formula & case & method & remark & isotropic ⁶³Cu HFCC [MHz] \\
\hline
anatase titanium(IV) oxide & Cu atom occupying a Ti lattice site, charge -1, spin 1, about D2d symmetry, nucleus: Cu with 6 O at 1.96 to 1.99 Å, part of the defect and with the most spin & PBEsol on HSE06 geometries & transition-metal guests' couplings missed their lab check; much of the isotropic part may be the PAW potential's error; the orbital term is left out, and may be large & -167 \\
alpha-quartz silicon(IV) oxide & defect pair of a N atom occupying an O lattice site and an interstitial Cu atom, charge +2, spin 1, about C1 symmetry, nucleus: Cu with 1 N at 1.85 Å and 2 O at 1.91 to 2.21 Å, part of the defect, 1.85 Å from the atom with the most spin & PBEsol on HSE06 geometries & transition-metal guests' couplings missed their lab check; much of the isotropic part may be the PAW potential's error; the orbital term is left out, and may be large & 371 \\